r²SCAN gives MnFe4Pd2Ni [P4/mmm] an a-axis length of 2.669 Å, a c lattice constant of 14.60 Å, a calculated density of 8.778 g cm⁻³, a mean NN distance of 2.602 Å, a minimum first-shell distance around Ni of 2.513 Å and a d_max from Ni to its first coordination shell of 2.669 Å.
PBEsol predicts that Cu1 Pd2 Sn1 [Pmmm] has a formation energy per atom of -0.37 eV atom⁻¹.